DFT results

We ran DFT-r2SCAN on ordered Fe5Ga0.5Al2.5 (I422) (remark: the magnetic order is undecided) and found that its net magnetization is 1.49 μ_B/atom.
We ran DFT-r2SCAN on Nb3Sb2Te5 (I-43m) and found that its largest principal value of the r2SCAN BTE lattice thermal conductivity tensor at 300 K is 9.98 W/(m K).
We ran r2SCAN+U on CrK2O3 (C2/c) (remark: the magnetic order is undecided) and found that its net magnetization is 0.33 μ_B/atom.
When InZn2AgTe4 (I-42m) is calculated with DFT-r2SCAN, the lattice contribution to the thermal conductivity along a at 300 K (Boltzmann transport, r2SCAN functional) is 3.85 W/(m K), the b-axis lattice thermal conductivity at 300 K from the Boltzmann transport equation with r2SCAN is 3.85 W/(m K), the phonon thermal conductivity along the c axis at 300 K from r2SCAN Boltzmann transport calculations is 3.61 W/(m K), the phonon mean-free-path at a normalised accumulated thermal conductivity of 0.5 at 300 K (Peierls–Boltzmann equation, r²SCAN) is 107.5 nm, the κ_L (avg., isotopically pure, 300 K, r2SCAN-BTE) is 3.80 W/(m K) and the four-phonon contribution to the total scattering rate of heat-carrying phonons at 300 K (BTE, r2SCAN) is 21.5 %.
We ran Boltzmann equation in the hybrid HSE06 on Cu2BaO3 (Cmmm) (temperature: 300) and found that its HSE06-BTE average phonon linewidth normalized by frequency at 300 K is 2.56 % and its relative coherence contribution to the lattice thermal conductivity at 300 K (BTE, HSE06) is 4.46 %.
When Lu11Ge10 (I4/mmm) is calculated with DFT-r2SCAN, the volume is 21.4 Å3/atom.
When Zn2SnSiP4 (I-4) is calculated with a thermal average over PBEsol's bands (fitted to HSE06's, with spin-orbit coupling), the hole conductivity effective mass (HSE06 bands) is 0.545 m_0.
When the (11-3) surface of CaSmMgNbO6 (Pc) is calculated with DFT-r2SCAN, the γ_surf is 1.42 J m⁻².
When Ga2Ti4CN (P-3m1) is calculated with DFT-r2SCAN, the net magnetization is 0.00 μ_B/atom.
We ran DFT-r2SCAN on a (100)-oriented ZnHg2S3 surface (Cmc21) and found that its valence band maximum below the vacuum level is 5.96 eV.
We ran DFT-r2SCAN on RuTi5 (P4/mmm) and found that its E_f is -0.23 eV/atom.
We ran DFT-r2SCAN on Ga6RhCa (P4/mmm) and found that its crystallographic density D_x is 6.30 g/cm^3, its formation energy ΔE_cp relative to the most competing phases is 12 meV per atom, its crystal binding energy relative to isolated atoms is 3.54 eV/atom and its D(E_F) is 0.29 per eV per atom.